First-principles data

PBEsol gives substitutional Ni on the Zn site in LaZnC (C2/m, #12) (substitution level 1/8) a substitution energy of 0.26 eV.
PBEsol predicts that the (11-20) surface of RbNaTeBr6 (P312) (11.0 Å film) has a surface energy of 0.23 J/m².
mTASK predicts that the (110) surface of beryllium hydride (I-42d, #122) (film thickness 8.3 Å) has an electron affinity of 0.48 eV.
vdW-DF2 predicts that substitutional Si on the P site (site 4 of 4) in B3P2Sb (P3m1, #156) (substitution level 1/16) (remark: doubtful: it includes the strain energy of another functional's geometry) has a substitution energy of 0.58 eV.
r²SCAN gives LaIr2Ga2 (P4/nmm) a formation energy of -0.85 eV per atom.
r²SCAN gives a neutral vacant P site (6-fold site) in HfV6P4 (P-6m2, #187) (pure-element reservoirs, 33-atom supercell) a formation energy of 3.67 eV.
N12 gives W7Mo (R-3m) a density of states within about 0.4 eV of the Fermi level of 0.559 states/eV per atom.
r2SCAN+rVV10 predicts that a neutral Si-on-Sn antisite defect in ordered Sn0.2Si0.8 (Cm, #8) (Sn-rich environment, 30 atoms per supercell) has a formation energy of -0.42 eV.
HSE06 predicts that Hf2WTiO8 (C2, #5) has a largest spin moment on one atom of 0.683 μB.
PET-MAD-S 1.6 (machine-learned potential) gives ordered Mg0.4Cd0.6Te (I-4m2, #119) a volume of 34.6 Å³ per atom.
HSE12+SOC predicts that the (11-20) surface of CsHgBiF6 (P312) (9.4 Å film) has a theoretical smallest direct gap of 4.901 eV.
optPBE-vdW predicts that Cs4NiO4 (C2/m, #12) (remark: doubtful: it includes the strain energy of another functional's geometry) has a formation energy of -1.24 eV per atom.
LDA predicts that Li2Ba2SbBi (P-6m2) has a mean electron effective mass of 0.33 electron masses.
v2-sregTM predicts that Ti3IrRh2 (P4/mmm, #123) has a density of states within about 0.4 eV of the Fermi level of 1.023 states/eV per atom.
r²SCAN predicts that a neutral vacant Sn site in CrSnO2 (P63/mmc, #194) (32-atom simulation cell) (remark: doubtful) has a density of states within about 0.4 eV of the Fermi level of 0.151 states/eV per atom and a spin polarisation near the Fermi level of 30.32 %.
vdW-DF-cx predicts that a neutral H interstitial in MgCd2Zn3O6 (Pm) (24-atom cell, from the pure elements) (remark: doubtful: it includes the strain energy of another functional's geometry) has a formation energy of 0.53 eV.
LDA gives the (0001) surface of calcium hafnate (R-3, #148) (film thickness 10.1 Å) an ionization potential of 4.48 eV.
r2SCAN+rVV10 gives a neutral Mn-on-Cu antisite defect in MnCu2Ga (P4/mmm, #123) (32-atom simulation cell) a density of states within about 0.4 eV of the Fermi level of 0.390 states/eV per atom, a spin polarisation near the Fermi level of -7.30 %, a net spin moment of the cell of 4.065 μB and a largest spin moment on one atom of 3.730 μB.
SevenNet-0 (machine-learned potential) predicts that a neutral Fe-on-Ti antisite defect in TiNbFe4 (F-43m, #216) (pure-element reservoirs, 24-atom supercell) has a formation energy of 1.21 eV.
LDA predicts that substitutional Au on the Mg site in Ca3MgO4 (Pmmm, #47) (substitution level 1/4) (remark: doubtful: it includes the strain energy of another functional's geometry) has a substitution energy of 5.90 eV.
PBEsol+DMFT predicts that substitutional Pt on the Co site in γ′-TiCo3 (substitution level 1/24) (remark: doubtful: differences from other cells or methods may come from unequal k-meshes, smearings or other settings) has a largest instantaneous moment of a d shell of 1.615 μB.
r2SCAN+SOC predicts that the (11-20) surface of Sr2AuAl (R3m, #160) (film thickness 9.0 Å) has a work function of 2.96 eV.
WC gives the (001) surface of RhSn4 (I41/acd, #142) (film thickness 17.4 Å) a work function of 4.20 eV.
revTPSS gives a neutral vacant O site (next to 2 Ru and 1 W) in RuWO5 (Pmma, #51) (28-atom simulation cell) a density of states within about 0.4 eV of the Fermi level of 0.227 states/eV per atom.